DFT results

RPBE gives the (100) surface of AgCoAl in I4mm (5.8 Å film) a workfunction of 4.03 eV.